{"formula": "cubic Ca1 S3 Ti1", "sg": "No. 221", "xc": "PBEsol+DMFT", "max. long-lived d moment (PM state) [μ_B]": 0.047, "largest instantaneous d-electron local moment [μ_B]": 1.464, "ratio of the quasiparticle effective mass to the band mass": 1.049}
{"formula": "Pb2FeAsO6", "sg": "Fm-3m", "xc": "PBEsol+DMFT", "remark": "not the ground state", "max. long-lived d moment (PM state) [μ_B]": 4.682, "largest instantaneous d-electron local moment [μ_B]": 4.713}
{"formula": "tetragonal Cr2 Si2 Y1", "sg": "No. 139", "case": "+2% isotropic strain within the (001) plane", "xc": "PBEsol+DMFT", "max. long-lived d moment (PM state) [μ_B]": 1.753, "largest instantaneous d-electron local moment [μ_B]": 2.616, "ratio of the quasiparticle effective mass to the band mass": 3.508}
{"formula": "hcp Ni", "sg": "P63/mmc", "case": "+0.75% shear strain between [0001] and [1-100]", "xc": "PBEsol+DMFT", "max. long-lived d moment (PM state) [μ_B]": 0.336, "largest instantaneous d-electron local moment [μ_B]": 1.042, "ratio of the quasiparticle effective mass to the band mass": 2.322}
{"formula": "orthorhombic C2 Mn4 Pt1 V1", "sg": "No. 71", "xc": "PBEsol+DMFT", "max. long-lived d moment (PM state) [μ_B]": 0.489, "largest instantaneous d-electron local moment [μ_B]": 2.009, "ratio of the quasiparticle effective mass to the band mass": 1.536}
{"formula": "tetragonal Fe1 K1 P1", "sg": "No. 129", "case": "P = 1.5 GPa", "xc": "PBEsol+DMFT", "max. long-lived d moment (PM state) [μ_B]": 0.267, "largest instantaneous d-electron local moment [μ_B]": 1.723, "ratio of the quasiparticle effective mass to the band mass": 1.372}
{"formula": "tetragonal Au1 Pd2 Pt1", "sg": "No. 123", "case": "+1% isotropic strain within the (001) plane", "xc": "PBEsol+DMFT", "max. long-lived d moment (PM state) [μ_B]": 0.081, "largest instantaneous d-electron local moment [μ_B]": 0.713, "ratio of the quasiparticle effective mass to the band mass": 1.071}
{"formula": "cubic Mn1 Ni3 S4", "sg": "No. 215", "xc": "PBEsol+DMFT", "max. long-lived d moment (PM state) [μ_B]": 0.096, "largest instantaneous d-electron local moment [μ_B]": 1.978, "ratio of the quasiparticle effective mass to the band mass": 1.330}
{"formula": "monoclinic Ca1 Fe1 Ge2 Ir1", "sg": "No. 5", "xc": "PBEsol+DMFT", "max. long-lived d moment (PM state) [μ_B]": 1.642, "largest instantaneous d-electron local moment [μ_B]": 2.239, "ratio of the quasiparticle effective mass to the band mass": 2.711}
{"formula": "cubic Mn1 Nb1 Zn4", "sg": "No. 216", "case": "in the unit cell of TiNbZn4", "xc": "PBEsol+DMFT", "max. long-lived d moment (PM state) [μ_B]": 2.060, "largest instantaneous d-electron local moment [μ_B]": 2.848}
{"formula": "Sr2Y2CuAgO8", "sg": "Amm2", "xc": "PBEsol+DMFT", "remark": "doubtful: the run may have ended in a false, metastable or unconverged electronic or spin state", "max. long-lived d moment (PM state) [μ_B]": 0.005, "largest instantaneous d-electron local moment [μ_B]": 0.428}
{"formula": "tetragonal Cd1 Mn1 Si1", "sg": "No. 129", "case": "in the unit cell of MgMnSi", "xc": "PBEsol+DMFT", "max. long-lived d moment (PM state) [μ_B]": 2.040, "largest instantaneous d-electron local moment [μ_B]": 2.656}
{"formula": "orthorhombic Co4 Ir3", "sg": "No. 71", "case": "P = 9 GPa", "xc": "PBEsol+DMFT", "max. long-lived d moment (PM state) [μ_B]": 0.420, "largest instantaneous d-electron local moment [μ_B]": 1.537, "ratio of the quasiparticle effective mass to the band mass": 1.550}
{"formula": "γ′-Co4N", "case": "uniaxial strain ε = -2% along [001]", "xc": "PBEsol+DMFT", "max. long-lived d moment (PM state) [μ_B]": 1.694, "largest instantaneous d-electron local moment [μ_B]": 1.902}
{"formula": "tetragonal As2 Ni2 Zr1", "sg": "No. 139", "case": "in the unit cell of ZrNi2P2", "xc": "PBEsol+DMFT", "max. long-lived d moment (PM state) [μ_B]": 0.030, "largest instantaneous d-electron local moment [μ_B]": 0.923, "ratio of the quasiparticle effective mass to the band mass": 1.063}
{"formula": "tetragonal Ag3 Mn1", "sg": "No. 123", "case": "+2.4% shear deformation between [110] and [001]", "xc": "PBEsol+DMFT", "max. long-lived d moment (PM state) [μ_B]": 3.851, "largest instantaneous d-electron local moment [μ_B]": 3.909}
{"formula": "cubic Co4 Pt1 Ti1", "sg": "No. 216", "xc": "PBEsol+DMFT", "max. long-lived d moment (PM state) [μ_B]": 0.710, "largest instantaneous d-electron local moment [μ_B]": 1.611, "ratio of the quasiparticle effective mass to the band mass": 2.032}
{"formula": "orthorhombic Mo1 P2", "sg": "No. 36", "case": "-0.8% isotropic strain within the (001) plane", "xc": "PBEsol+DMFT", "max. long-lived d moment (PM state) [μ_B]": 0.000, "largest instantaneous d-electron local moment [μ_B]": 1.703, "ratio of the quasiparticle effective mass to the band mass": 1.077}
{"formula": "BaLaMnRuO6", "sg": "I-4", "xc": "PBEsol+DMFT", "max. long-lived d moment (PM state) [μ_B]": 3.868, "largest instantaneous d-electron local moment [μ_B]": 3.966}
{"formula": "trigonal Ag1 Cu1 In2 Ni2", "sg": "No. 156", "xc": "PBEsol+DMFT", "max. long-lived d moment (PM state) [μ_B]": 0.086, "largest instantaneous d-electron local moment [μ_B]": 0.949, "ratio of the quasiparticle effective mass to the band mass": 1.282}
{"formula": "Pt3Ni4Cu", "sg": "I4/mmm", "xc": "PBEsol+DMFT", "max. long-lived d moment (PM state) [μ_B]": 0.333, "largest instantaneous d-electron local moment [μ_B]": 1.051, "ratio of the quasiparticle effective mass to the band mass": 1.752}
{"formula": "hexagonal Co1 Fe1 Ni2 Pt2", "sg": "No. 187", "case": "P = 6 GPa", "xc": "PBEsol+DMFT", "max. long-lived d moment (PM state) [μ_B]": 2.596, "largest instantaneous d-electron local moment [μ_B]": 2.804}
{"formula": "cubic Ru1 Ta3", "sg": "No. 223", "xc": "PBEsol+DMFT", "max. long-lived d moment (PM state) [μ_B]": 0.000, "largest instantaneous d-electron local moment [μ_B]": 1.548, "ratio of the quasiparticle effective mass to the band mass": 1.029}
{"formula": "Fe3CoN4", "sg": "P-43m", "xc": "PBEsol+DMFT", "max. long-lived d moment (PM state) [μ_B]": 0.262, "largest instantaneous d-electron local moment [μ_B]": 1.838, "ratio of the quasiparticle effective mass to the band mass": 1.407}